{"formula": "Ni₄Pd₄H", "sg": "C2/m", "xc": "r²SCAN", "net magnetization [Bohr magnetons per atom]": 0.5}
{"formula": "Ni₃Pd₆Sb", "sg": "P4/nmm", "xc": "r²SCAN", "remark": "the magnetic order is undecided", "net magnetization [Bohr magnetons per atom]": 0.0}
{"formula": "Bi₂PN", "sg": "P-1", "xc": "r2SCAN+rVV10", "net magnetization [Bohr magnetons per atom]": 0.0}
{"formula": "Ba₃CS", "sg": "R3m", "xc": "r²SCAN", "remark": "the magnetic order is undecided", "net magnetization [Bohr magnetons per atom]": 0.0}
{"formula": "NbRuIn₂Sn₃", "sg": "R3m", "xc": "r²SCAN", "net magnetization [Bohr magnetons per atom]": 0.0}
{"formula": "LuSc₃C₃", "sg": "R3c", "xc": "GGA-PBEsol", "net magnetization [Bohr magnetons per atom]": 0.0}
{"formula": "Mn₂SnSiO₆", "sg": "I-42d", "xc": "r2SCAN+U+rVV10", "net magnetization [Bohr magnetons per atom]": 0.0}
{"formula": "CaGa5Si3", "sg": "C2/m", "xc": "r²SCAN", "net magnetization [Bohr magnetons per atom]": 0.0}
{"formula": "NbO", "sg": "P4/m", "xc": "r²SCAN", "remark": "the magnetic order is undecided", "net magnetization [Bohr magnetons per atom]": 0.1}
{"formula": "SmAgUO5", "sg": "P212121", "xc": "r²SCAN", "remark": "4f moments left out", "net magnetization [Bohr magnetons per atom]": 0.0}
{"formula": "Nb₂VMn₆", "sg": "Cm", "xc": "r²SCAN", "remark": "the magnetic order is undecided", "net magnetization [Bohr magnetons per atom]": 0.0}
{"formula": "MnO₃", "sg": "P2/c", "xc": "GGA-PBEsol", "remark": "the magnetic order is undecided", "net magnetization [Bohr magnetons per atom]": 0.0}